crystal; space group; case; functional; remark; result
amorphous InGaZnO4; -; "O atom (bonded to 3 Ga; 2.55 Å from the defect) at an O vacancy holding one H (charge -1; as H on metal; the missing O was bonded to 1 In, 1 Ga and 1 Zn; nearest metals In at 1.6 Å, Ga at 1.7 Å, Zn at 2.5 Å, Zn at 2.7 Å and Ga at 3.7 Å)"; r2SCAN; "not checked against measurements; a learned potential made the glass; metals trap two of the electrons, and in HSE06 such forms are almost never as stable as charge +1; without the cell's charged background, about 0.2 eV higher per unit of positive charge; with the core hole its sign may differ"; "initial-state O 1s binding-energy shift (relative to its element's mean in the defect-free film) 0.40 eV; initial-state O 1s binding-energy shift (relative to the same atom without the defect) -0.34 eV"
amorphous SiO2 with 4.1 OH per nm²; -; "reaction [C5H12O2Si]H* + RuO4 → [C5H12O2Si]ORuO2(OH)* at a full inhibitor layer of trimethoxy(propyl)silane (bound by Si(nPr)(OMe)3 + H* → SiC5H13O2* + CH4O; 2.8 per nm²), less one molecule per cell,, 1.45 nm² cell"; r2SCAN+rVV10; "one patch of a glass that a learned potential made; the slab has a lower form"; "reacting H-O distance at the transition state 1.17 Å; reacting C-O distance at the transition state 2.68 Å; reacting C-H distance at the transition state 1.42 Å"
Ti(N(CH3)2)4 adsorbed on Si-terminated C49-TiSi2(021) (axes a < c < b); -; -; rev-vdW-DF2; this method missed its lab check on binding energies; "harmonic free energy of adsorption at 10 Pa (200 °C) 0.24 eV; harmonic free energy of adsorption at 10 Pa (300 °C) 0.63 eV; harmonic free energy of adsorption at 10 Pa (400 °C) 1.02 eV"
wurtzite GaN alloyed with Ca and Hf at 4.17% and 4.17% of the cation sites, respectively; -; stress-free, one quasi-random Ga44Ca2Hf2N48 cell; r2SCAN; not checked against measurements; "static permittivity perpendicular to c (at fixed strain) 9.93; static permittivity along c (at fixed strain) 11.31"
single Ir adatom on Ir(111) with 3% in-plane biaxial tension; -; -; r2SCAN+rVV10; "this method missed its lab check on metal adatoms; the program warned about an electronic state"; adsorption energy from the free atom (negative if bound) -6.068 eV
isolated O⁰–Zn⁰ atom pair; -; lowest electronic state found, spin-unrestricted; scalar-relativistic r2SCAN; -; "expectation value of S² (0.4 Å apart) 0.00; expectation value of S² (0.45 Å apart) 0.00; expectation value of S² (0.5 Å apart) 0.00; expectation value of S² (0.6 Å apart) 0.00; expectation value of S² (0.7 Å apart) 0.00; expectation value of S² (0.8 Å apart) 0.00"
thermal ALD of Mo on Mo(321) using sequential pulses of Cp2MoH2, O3 and H2; -; doses: 10 Pa for 2 s then 100 Pa for 10 s then 100 Pa for 10 s, with 5 s purges; a mean-field microkinetic model on RPBE//rev-vdW-DF2 (worse than guessing on published processes); "this model missed its lab check; every site acts as a step edge in the model; the precursor already loosens a ligand as it lands; the model has no sink for the precursor's carbon, so any that stays limits growth; no sign that the precursor is stable; saturation is unsure, as dense layers rebuild the surface; near this end, the outcome rests on a by-product's vapour pressure, which is very unsure; near this end, etching may be this functional's error"; highest temperature of the ALD window (scanned from 50 to 400 °C) 325 °C
single Ru adatom on Ru(0001) under 1.5% biaxial compressive strain; -; -; PBEsol; "not checked against measurements; functionals disagree on its spin"; hopping diffusion barrier in the easiest direction 0.519 eV
As2Se3 (arsenic triselenide); C2/m; Y substitutional on As (Y(As)), on the 4i site with 6 Se neighbours at a mean 2.68 Å; HSE06; this charge state isn't settled; "distance from the Y atom to its nearest neighbour, Se (charge 0) 2.80 Å; displacement of the Y atom from the lattice site (charge 0) 0.19 Å; distance from the Y atom to its nearest neighbour, Se (charge -2) 2.78 Å; displacement of the Y atom from the lattice site (charge -2) 0.25 Å"
Ru_6 on TiN(111) with the next N plane completely substituted by O; -; lowest form found, unreacted with the surface; PBEsol; "the same calculation in r2SCAN+rVV10 missed its lab check; an idealized termination"; "binding energy per atom against isolated adatoms (positive if bound) 1.40 eV; energy to detach one atom as an isolated adatom 3.07 eV; energy per atom relative to the bulk metal 2.65 eV; binding energy per atom against free atoms (positive if bound) 5.11 eV; energy to split into adsorbed clusters of 3 and 3 atoms 7.38 eV"
B-doped wurtzite Al0.67Sc0.33N with B on 8.33% of cation sites; -; stress-free, one quasi-random Al28Sc16B4N48 cell, lowest unconstrained path found for polarization reversal in 48 formula units; r2SCAN+rVV10; not checked against measurements; switching barrier 52.1 meV per formula unit
beta-silicon nitride; -; H interstitial paired with a B substitutional on Si (H(i)–B(Si)), charge 0, C1 symmetry; r2SCAN; -; "bond length H-N (at the defect) 1.010 Å; distance H···N (to the nearest acceptor that the defect's H faces) 2.009 Å; mean distance from B to 3 N neighbours (for the defect's B) 1.498 Å; net spin moment 0 μB"
rupture of the Si–N linkage of SiF3-NHSiH3, a molecular model of silicon nitride, by HF together with acetic acid in aqueous medium; -; 3 further explicit waters, etchant at 1 mol/L, its parts already together, associative path; ωB97M-V/SMD//B3LYP-D4; this method missed its lab check; "electronic energy of the third intermediate relative to the separated reactants (adduct) -136.6 kJ/mol; electronic energy of the fourth transition state relative to the separated reactants (Si-N breaks and H transfer) -78.5 kJ/mol; electronic energy of the product complex relative to the separated reactants -133.1 kJ/mol"
gaseous GaS⁺; -; triplet, cation of: gallium monosulfide; ωB97M-V//ωB97X-D3(BJ); the singlet is spin-contaminated, so the true gap is probably about twice this; electronic energy of the singlet relative to the triplet 0.45 eV
rhombohedral antimony telluride; R-3m; N substitutional on Te (N(Te)), on the 6c site with 3 Sb neighbours at a mean 3.00 Å; DD-RSH-CAM; this method missed its lab check; "highest stable charge 0.00 e; lowest stable charge -1 e"
a-Ta2O5 (4.7 OH/nm²); -; "reaction O-H* + MoO2Cl2 → O-MoO2Cl* + HCl at a full inhibitor layer of butylphosphonic acid (bound by BuPO3H2 + OH* → PC4H10O3* + H2O; 4.7 per nm²), less one molecule per cell,, 1.27 nm² cell"; r2SCAN+rVV10; "one patch of a glass that a learned potential made; the reference layer relaxed to a lower form; the slab has a lower form"; "Bader charge of the reacting H atom at the transition state 0.54 e; Bader charge of the reacting Mo atom at the transition state 2.58 e; Bader charge of the reacting Cl atom at the transition state -0.62 e"